Simulation summary

With DFT-r2SCAN, we obtain for Al3NZr5 (10-10) [#193] a surface energy of 1.73 J/m2.
With DFT-r2SCAN, we obtain for Ge2Rh2Sm (001) [#139] a surface energy of 1.28 J/m2.
With DFT-r2SCAN, we obtain for Al2O15Ti7 (100) [#12] a surface energy of 1.12 J/m2.
Calculations on the (10-11) surface of TiMn2 [P63/mmc] with DFT-r2SCAN yield a surface energy of 2.44 J/m2.
Calculations on GeIn2Se (111) [#115] with DFT-r2SCAN yield a surface energy of 0.62 J/m2.
With DFT-r2SCAN, we obtain for Co4MgTb (311) [#216] a surface energy of 1.72 J/m2.
With DFT-r2SCAN, we obtain for the (001) surface of VO2 [C2] a surface energy of 0.58 J/m2.
With r2SCAN+rVV10, we obtain for HgPSb (111) [#5] a surface energy of 0.44 J/m2.
Calculations on CuHf2Pt3 (111) [#99] with DFT-r2SCAN yield a surface energy of 1.82 J/m2.
Calculations on LN-type O3SnZn (11-23) with DFT-r2SCAN (remark: may be polar) yield a surface energy of 1.73 J/m2.
Calculations on the (210) surface of CoSn [P213] (no spin) with DFT-PBEsol yield a surface energy of 1.23 J/m2.
Calculations on AlAsGa2S3 (31-1) [#8] with r2SCAN+rVV10 yield a surface energy of 0.73 J/m2.
Calculations on the (111) surface of Ba2ScOsO6 [Fm-3m] with DFT-r2SCAN yield a surface energy of 1.61 J/m2.
With DFT-r2SCAN, we obtain for MnSi2Zr (011) [#55] a surface energy of 2.14 J/m2.
With DFT-r2SCAN, we obtain for the (110) surface of Fe13Co2 [C2/m] a surface energy of 2.67 J/m2.
Calculations on NiSbTi (111) [#216] with DFT-r2SCAN yield a surface energy of 1.17 J/m2.
Calculations on the (10-13) surface of ZrPdPb [P63/mmc] with DFT-r2SCAN yield a surface energy of 1.10 J/m2.
Calculations on the (31-2) surface of Fe3Co7 [C2/m] with DFT-r2SCAN yield a surface energy of 2.52 J/m2.
With DFT-r2SCAN, we obtain for Ge2La3Zn2 (001) [#71] a surface energy of 0.62 J/m2.
Calculations on IrSnTe (001) [#14] with DFT-r2SCAN yield a surface energy of 0.95 J/m2.
Calculations on CuFe3 (100) [#221] with DFT-r2SCAN yield a surface energy of 2.21 J/m2.
With DFT-r2SCAN, we obtain for double perovskite CaMoO6Sr2 (010) a surface energy of 1.07 J/m2.
Calculations on the (11-23) surface of Pd4Al3Ge [R3] with DFT-r2SCAN yield a surface energy of 1.44 J/m2.
Calculations on the (10-11) surface of Sc2SnN [P63/mmc] with r2SCAN+rVV10 yield a surface energy of 1.56 J/m2.